LDA+SOC predicts that a manganese dopant on a copper site (Mn_Cu) in hexagonal Cu₃Sn in #194 (16.7% Mn-doped) has a DOS within ~0.4 eV of E_F of 0.470 states/eV per atom, a total magnetization of the cell of 3.459 μB, a maximum local spin moment of 3.186 μB and a largest orbital moment magnitude on any atom of 0.024 μB.
PBEsol+SOC gives the (110) surface of FeCr2Se4 in C2/m (10.2 Å film) an electron work function of 4.8 eV.
r²SCAN gives neutral antisite iron on the chromium sublattice (Fe_Cr) in rhombohedral Mn₂Cr₃FeO₈ in #166 (28-atom host supercell, chemical potentials taken from the elemental phases) a formation enthalpy of 2.0 eV.
DFT-LDA predicts that an orthorhombic Ti₃FeN(110) slab in #63 (11.4 Å thin film) (remark: doubtful: it includes the strain energy of another functional's geometry) has a surface energy σ of 2.6 J/m2.
SOGGA gives a tetragonal BeAg₂SnTe₄(100) slab in #121 (15.1 Å thin film) (remark: doubtful: it includes the strain energy of another functional's geometry) a surface energy σ of 0.5 J/m2.
PET-MAD-S 1.6 (machine-learned potential) predicts that neutral antisite magnesium on the rhodium sublattice (Mg_Rh) (site 4 of 4) in monoclinic Mg₃LaRh₈ in #8 (36-atom host supercell, chemical potentials taken from the elemental phases) has a formation enthalpy of -0.2 eV.
rMS-RPBEl gives cubic Cu₃InTiSe₄ in #215 an electron band mass of 1.09 mₑ.
r²SCAN gives Ca4NiO6 in R-3c a cell length a of 9.093 Å and a c lattice constant of 11.07 Å.
PET-OMAD-S (machine-learned potential) predicts that the (010) surface of MgCdZn3Te5 in Cm (6.6 Å film) has a surface energy σ of 0.3 J/m2.
optB88-vdW gives a phosphorus dopant on a sulfur site (P_S) in hexagonal ordered MoS₀.₅SeTe₀.₅ in #187 (25% P-doped) a calculated energy gap between occupied and unoccupied states of 0.000 eV.
GGA-PBEsol predicts that Hf substituting for Sc in ScZrTe in P4/nmm (1 in 8) has a DOS within ~0.4 eV of E_F of 0.703 states/eV per atom.
r²SCAN predicts that a palladium dopant on a lutetium site (Pd_Lu) in M-type LuTaO₄ in #15 (substitution level 1/4) (remark: doubtful) has a calculated largest E_g near the Fermi energy of 1.982 eV.